Compound  Space group  Functional  Mixing energy relative to Ga4NPAs2 and Al4NPAs2 in the I-42m structure [meV/atom]
monoclinic Ga3AlNPAs2  Cm, monoclinic  HSE  -0.838